First-principles data

crystal  space group  case  theory  remark  result
ordered Sc0.125Al0.875N  Cm, no. 8  Ru_Sc defect, chemically ordered alloy  HSE06  -  emission linewidth at 300 K for hole capture by the 0 charge state 0.61 eV
cubic boron monoarsenide  F-43m, no. 216  W_B defect, q = -1, W relaxed into a vacancy–W_i-like complex, phonon–electron scattering omitted, n_def = 1 × 10^20 cm^-3  PBEsol (partly with r²SCAN force constants) + T-matrix and Boltzmann transport  the same calculation in r2SCAN missed its lab check on dopants that give free carriers; rough, as its electronic state depends on the k-points; sensitive to a small gap between the defect's levels  average phonon-defect scattering rate at 1.5 THz 10 ns⁻¹; average phonon-defect scattering rate at 2 THz 260 ns⁻¹; average phonon-defect scattering rate at 3 THz 210 ns⁻¹; average phonon-defect scattering rate at 4 THz 180 ns⁻¹; average phonon-defect scattering rate at 6 THz 170 ns⁻¹; average phonon-defect scattering rate at 8 THz 120 ns⁻¹
a-SiO2 with an OH site density of 4.1 sites/nm²  -  reaction O-H* + HfCp2Me2 → O-Hf(C5H5)2Me* + CH4 (HfCp2Me2 = bis(cyclopentadienyl)dimethylhafnium) at a full inhibitor layer of acetic acid (bound by AcOH + OH* → C2H3O2* + H2O; 3.4 per nm²), less one molecule per cell,, surface cell area 1.45 nm²  r²SCAN+rVV10  not checked against measurements; one patch of a glass that a learned potential made; the slab has a lower form  energy of the transition state with respect to the separated reactants -0.04 eV; surface reaction barrier starting from the adsorbed state 0.73 eV; change in transition-state energy on inhibition, inhibited minus uninhibited, most favourable site on each surface 0.69 eV; adsorbed-product state energy with respect to the isolated reactants -2.01 eV; ΔE, separated reactants → separated products -2.29 eV
bare Co(0001)  -  surface Co atom (bonded to 9 Co, and to C and S of the adsorbate; 0.3 Å above the adsorbate-free surface's top heavy atom) beside reacted thiophene (rearranged), coverage 1.19 per nm²  r²SCAN ΔSCF on r²SCAN+rVV10 geometries  its lab check passed, but had no case like this; other products may be lower; about the mean of a spin-split line  XPS chemical shift of Co 2p3/2 from the substrate component -0.04 eV; Co 2p3/2 initial-state shift vs. the substrate line -0.22 eV; ΔBE_final(Co 2p3/2) vs. substrate peak 0.18 eV
H-WSTe/MoSe2 van der Waals bilayer with AbA CbC stacking (Janus monolayer on top, ordered S-W-Te upward)  -  stacking sequence read from the bottom up, capital letters denote anions, lattice-matched by strain  HSE06 on r²SCAN+rVV10 geometries  not checked against measurements  energy of the valence band top at the Gamma point measured from the vacuum level above -4.011 eV; fraction of the VBM probability density in layer 1 from the bottom 52 %; fraction of the VBM probability density in layer 2 from the bottom 48 %; CBM at 0.56 of Γ→K vs. vacuum (top surface) -2.860 eV; layer 1 character of the conduction-band minimum (bottom layer = 1) 4 %; layer 2 character of the conduction-band minimum (bottom layer = 1) 96 %
hydrogenated amorphous silicon, with 10% H (modelled as H12Si108)  -  one HF molecule, at one cell's bottleneck, in a ring of 16 Si atoms, centred 1.39 Å from the nearest atom of the undisturbed glass, closest contact H to H 1.22 Å  r²SCAN on r²SCAN+rVV10 geometries  not checked against measurements; a learned potential made the glass; for the intact gas, which may also react with the glass  energy barrier for permeation from the gas phase to the highest saddle point on the most favourable path through the glass 0.86 eV; diffusion energy barrier ΔE_diff (top of the easiest pathway through the glass, with the lowest-energy site as zero) 1.04 eV
(2×1)-reconstructed Si0.5Ge0.5(100) surface with each dimer atom capped by a single H  -  band of the bend of GeH bonded to Ge and two Si (mixed with the bend of GeH bonded to three Si; 2 modes per cell) at the reacting site before the step Si-H* + MoO2Cl2 → Si-MoO2Cl* + HCl, 1.2 nm² surface cell  rev-vdW-DF2  one random arrangement of the alloy  intensity-weighted harmonic frequency ΣI_iω_i/ΣI_i 538 cm⁻¹
amorphous InGaZnO4 generated with a cooling rate of 270 K/ps  -  In atom (bonded to 5 O; 2.63 Å from the defect) at interstitial H (charge -1; as H on metal; nearest metals Ga at 1.6 Å, Ga at 2.0 Å, In at 2.6 Å, Zn at 3.5 Å and Zn at 3.5 Å)  r2SCAN  such values missed their lab check, which had only other elements; a learned potential made the glass; usually not the lowest form at this charge  ¹¹⁵In nuclear quadrupole coupling constant (C_Q) 215 MHz; electric field gradient asymmetry parameter 0.33
InAs:Be (F-43m, N_Be = 5.6×10²⁰ cm⁻³, 3.12% of In sites)  -  non-SOC calculation, ordered array of charge-neutral dopants, undoped r2SCAN+rVV10 cell parameters  HSE06 on r²SCAN geometries  this method missed its lab check  blue shift of the absorption edge 0.398 eV; hole Drude effective mass 0.459 m_0; unscreened plasma frequency 1.29 eV
a free-standing (101) film of 12 cation layers cut from polar orthorhombic (Pca21) ZrO2  -  polar axis c, 1×2 cell, with 1 × (O²⁻ added on the positive face and O²⁻ taken off on the negative face) per 74 Å² cell  one-shot HSE06 on r²SCAN+rVV10 orbitals and geometries  not checked against measurements  surface energy σ (mean of both faces) 1.62 J/m2; ΔE vs. bulk monoclinic (P21/c) 375.0 meV per cation; relative energy of the parent bulk polymorph, referenced to bulk monoclinic P21/c 62.4 meV per cation
4H-SiC  P63mc  N on C's site next to O on C's site, 4H polytype, charge 0, spin 1/2, on the hexagonal site of C and the quasi-cubic site of C, about Cs symmetry, nucleus: C with 4 Si at 1.89 to 1.91 Å, 3.4 Å from the atom with the most spin  PBEsol on HSE06 geometries  this charge is never the stable one  ¹³C Fermi contact term a 16.7 MHz; ¹³C anisotropic hyperfine parameter b (A∥ = a + 2b) 0.34 MHz; spin-up minus spin-down electron count in the atom's Voronoi cell 0.004 electrons
SiH3 adsorbate layer on the Si termination of TiSi(210) (axis convention b < c < a)  -  supercell area of 0.97 nm²  optB88-vdW//rev-vdW-DF2  not checked against measurements  adsorbate formation energy averaged over the layer, 1.0 nm⁻², with chemical potentials set by SiH4(g) and H2(g) -0.84 eV; adsorbate formation energy averaged over the layer, 2.1 nm⁻², with chemical potentials set by SiH4(g) and H2(g) -0.88 eV; adsorbate formation energy averaged over the layer, 3.1 nm⁻², with chemical potentials set by SiH4(g) and H2(g) -0.87 eV; adsorbate formation energy averaged over the layer, 4.1 nm⁻², with chemical potentials set by SiH4(g) and H2(g) -0.86 eV; adsorbate formation energy averaged over the layer, 5.1 nm⁻², with chemical potentials set by SiH4(g) and H2(g) -0.78 eV; adsorbate formation energy averaged over the layer, 6.2 nm⁻², with chemical potentials set by SiH4(g) and H2(g) -0.66 eV
interstitial H2 molecule in a-InGaZnO of composition In:Ga:Zn = 3:1:1  -  -  r2SCAN  a learned potential made the glass; not checked against measurements  spread (1σ) over sites adjacent to voids in the lowest elementary-step barrier for H2 cleavage into one cation-bound H and a hydroxyl at charge 0 0.18 eV; SD of the minimum one-step H2 hopping barrier across sites bordering voids (charge state 0) 0.59 eV
bare Ru(0001)  -  surface Ru atom (bonded to 9 Ru, and to N and Hf of the adsorbate; 0.1 Å above the adsorbate-free surface's top heavy atom; one of 2 alike) beside the adsorbed product of the step Hf(NMe2)4 → Hf(NMe2)3* + NMe2*, coverage 0.99 per nm²  r²SCAN+rVV10  the product may have lower forms  shortest Ru-Ru bond distance 2.63 Å; d_max(Ru–Ru) 2.87 Å; ruthenium–nitrogen bond distance to the adsorbate 2.24 Å; ruthenium–hafnium bond distance to the adsorbate 2.85 Å
Ti-doped polar orthorhombic HfO2 (Pca2₁) with Ti on 12.5% of cation sites  -  one Hf28Ti4O64 quasi-random supercell as a single-domain (111) film, equibiaxial strain of 0%, Voigt axes set with 1 on the long axis and 3 on the polarization vector counted from the fluorite structure  r2SCAN  not checked against measurements  d33,eff of a clamped film along the film normal -4.26 pm/V
CsCl-type ScAg  -  (111) surface orientation, in-plane transport direction orthogonal to [10-1], no grain boundaries, purely diffuse surface scattering  r²SCAN + a Boltzmann size-effect model  not checked against measurements; its bulk resistivity comes from a calculation that missed its lab check  resistivity at 295 K for a film thickness of 5 nm 31.9 μΩ·cm; resistivity at 295 K for a film thickness of 10 nm 25.1 μΩ·cm; resistivity at 295 K for a film thickness of 20 nm 21.9 μΩ·cm
Ge-Ge bond cleavage by F⁻ in the germanium cluster model Ge(GeH3)F2-GeH3 in water  -  3 additional explicit H₂O, etchant at 1 mol L⁻¹, associative reaction path  ωB97M-V/SMD//B3LYP-D4  this method missed its lab check  relative electronic energy of the pre-reactive complex (separated reactants set to zero) -37.9 kJ/mol; electronic energy change from the separated reactants to the first intermediate (adduct) -60.9 kJ/mol; relative electronic energy of TS2 (Ge–O bond forming, separated reactants = 0) -6.7 kJ/mol; electronic energy of the second reaction intermediate (adduct) measured from the reactants at infinite separation -11.3 kJ/mol; electronic energy of the third transition state relative to the separated reactants (Ge-Ge breaks) 55.6 kJ/mol; electronic energy of the third intermediate relative to the separated reactants (with the bond broken and a new group on the center) 42.2 kJ/mol
a-In–Ga–Zn–O with cation ratio In:Ga:Zn = 1:3:6  -  O atom (bonded to 1 Ga and 3 Zn; 3.42 Å from the defect) at an O vacancy holding two H (charge 0; as two H on metals; the missing O was bonded to 1 Ga and 3 Zn; nearest metals Ga at 1.9 Å, Zn at 2.0 Å, Zn at 2.0 Å, Zn at 2.3 Å and Ga at 3.4 Å)  r2SCAN  not checked against measurements; a learned potential made the glass; with the core hole its sign may differ  initial-state contribution to the O 1s binding energy shift from the average over O atoms in the defect-free film -0.17 eV; initial-state O 1s core-level binding energy shift relative to the same atom in the defect-free structure 0.06 eV
rutile TiO2 supercell (16 formula units) containing 1 oxygen vacancy and 2 Dy substituting for Ti  -  lowest-energy configuration found, relaxed to zero stress, space group P1, ideal rutile axes with a ≤ b, single domain at 0 K and constant strain  LDA  the same calculation in r2SCAN+rVV10 missed its lab check; the rutile cell is partly reconstructed; the rutile cell can't hold a distortion that may lower it; the cell is polar, so this may be a frozen ferroelectric's response; undoped rutile TiO2 comes out much too soft  mean static relative permittivity 96.0; static k-value in the a direction 64.1; static εr along b 56.9; c-axis static κ 167
an isolated pair of neutral Be and Zr atoms  -  lowest electronic state found, spin-unrestricted  scalar-relativistic CCSD(T)  unlike r2SCAN's  excess of α over β electrons at an interatomic distance of 0.2 Å 2; excess of α over β electrons at an interatomic distance of 0.4 Å 0.00; excess of α over β electrons at an interatomic distance of 1.8 Å 0.00
gaseous WO2(OEt)2  -  name: diethoxodioxotungsten  ωB97X-D3(BJ)  -  zero-point vibrational energy 4.037 eV
HfO2 (amorphous, 6.7 surface OH per nm²)  -  Cl atom (bonded to Si; accepting an H bond from O; one of 3 alike) of intact adsorbed SiCl4, adsorbed at a surface density of 0.84 × 10¹⁴ per cm²  HSE06 ΔSCF on r²SCAN+rVV10 geometries  not checked against measurements; one small patch, and a learned potential made the glass; at best metastable, as a reacted form is lower  Cl 2p3/2 core-level shift with respect to Si-bound Cl in gaseous SiCl4 -3.79 eV
cobalt disilicide (CoSi2)  Fm-3m, no. 225  cubic fluorite, constant equitriaxial tension of 2 GPa plus stretching along [100], other σ components relaxed, Δσ and Δε taken from the equitriaxial state  r2SCAN  run without spin, though a magnetic state lies lower at the highest stress; past the first instability in r2SCAN  lateral strain in the [010] direction at 30% elongation -7.6 %; lateral strain in the [010] direction at 32.5% elongation -7.9 %; lateral strain in the [010] direction at 35% elongation -8.2 %; lateral strain in the [010] direction at 37.5% elongation -8.4 %; lateral strain in the [010] direction at 40% elongation -8.6 %; lateral strain in the [010] direction at 42.5% elongation -8.9 %
gas-phase dissociative electron attachment e⁻ + AsCl2(OtBu) → AsCl2 + OtBu⁻  -  -  r²SCAN-D4//ωB97X-D3(BJ)  not checked against measurements  thermodynamic energy threshold E_thr at 0 K 1.23 eV